First-principles data

a single Ru adatom on α-cristobalite SiO2(101) with 4.9 F per nm², unreacted with the surface / r2SCAN+rVV10 (remark: this method missed its lab check) / energy released on adsorbing a free atom from vacuum (positive if exothermic) 0.52 eV
a single Ti adatom on bare MgO(100), unreacted with the surface / DFT (PBEsol) (remark: the same calculation in r2SCAN+rVV10 missed its lab check) / energy released on adsorbing a free atom from vacuum (positive if exothermic) 1.93 eV
one Ir adatom on H/Si(100)-(2×1) with H–Si–Si–H dimers, surface reaction allowed / rev-vdW-DF2 (remark: the same calculation in r2SCAN+rVV10 missed its lab check; it reacts with the surface, and a lower structure may well be missing) / energy released on adsorbing a free atom from vacuum (positive if exothermic) 5.87 eV
single Au atom adsorbed on clean orthorhombic NiSi(010) (Pnma axes, b shortest), surface reaction allowed / r2SCAN+rVV10 (remark: this method missed its lab check; it reacts with the surface, and a lower structure may well be missing; the thin slab distorts; the surface is metastable, as it has a lower form) / energy released on adsorbing a free atom from vacuum (positive if exothermic) 4.08 eV
a single Mo adatom on θ-TaN(0001), with a full layer of NH in the places of the next N, unreacted with the surface / r2SCAN+rVV10 (remark: this method missed its lab check; rests on an intact structure that is metastable against reacting with the surface; the program warned about an electronic state; the slab's magnetism may be an artefact; an idealized termination) / energy released on adsorbing a free atom from vacuum (positive if exothermic) 2.76 eV
a single Pt adatom on monolayer WSe2, unreacted with the surface / HSE06+D3(BJ)//r2SCAN+rVV10 (remark: the same calculation in r2SCAN+rVV10 missed its lab check) / energy released on adsorbing a free atom from vacuum (positive if exothermic) 2.69 eV
adsorbed Ir monomer on clean HfO2(-111) (monoclinic phase), no chemical reaction with the support / DFT (PBEsol) (remark: the same calculation in r2SCAN+rVV10 missed its lab check; rests on an intact structure that is metastable against reacting with the surface) / energy released on adsorbing a free atom from vacuum (positive if exothermic) 3.51 eV
Pt adatom on bare TiN(100), no chemical reaction with the support / DFT (PBEsol) (remark: the same calculation in r2SCAN+rVV10 missed its lab check; the program warned about an electronic state) / energy released on adsorbing a free atom from vacuum (positive if exothermic) 4.32 eV
isolated Nb atom on a single MoS2 layer, no chemical reaction with the support / HSE06+D3(BJ)//r2SCAN+rVV10 (remark: the same calculation in r2SCAN+rVV10 missed its lab check) / energy released on adsorbing a free atom from vacuum (positive if exothermic) 2.85 eV
single Ti adatom on the W(110) surface, no chemical reaction with the support / DFT (PBEsol) (remark: the same calculation in r2SCAN+rVV10 missed its lab check) / energy released on adsorbing a free atom from vacuum (positive if exothermic) 5.85 eV
one Ru adatom on H/Ge(100)-(2×1) with H–Ge–Ge–H dimers, surface reaction allowed / DFT (PBEsol) (remark: the same calculation in r2SCAN+rVV10 missed its lab check; it reacts with the surface, and a lower structure may well be missing) / energy released on adsorbing a free atom from vacuum (positive if exothermic) 5.63 eV
Ni adatom on bare GaN(10-10), no chemical reaction with the support / r2SCAN+rVV10 (remark: this method missed its lab check) / energy released on adsorbing a free atom from vacuum (positive if exothermic) 2.78 eV
Rh adatom on bare RuO2(110), no chemical reaction with the support / RPBE (remark: the same calculation in r2SCAN+rVV10 missed its lab check; the slab's magnetism may be an artefact) / energy released on adsorbing a free atom from vacuum (positive if exothermic) 2.52 eV
Cu adatom on bare AlN(10-10), no chemical reaction with the support / DFT (PBEsol) (remark: the same calculation in r2SCAN+rVV10 missed its lab check) / energy released on adsorbing a free atom from vacuum (positive if exothermic) 2.39 eV
single Au adatom on the Co(0001) surface, no chemical reaction with the support / r2SCAN+rVV10 (remark: this method missed its lab check) / energy released on adsorbing a free atom from vacuum (positive if exothermic) 3.61 eV
single Ta adatom on the Cu(100) surface, no chemical reaction with the support / RPBE (remark: the same calculation in r2SCAN+rVV10 missed its lab check) / energy released on adsorbing a free atom from vacuum (positive if exothermic) 3.81 eV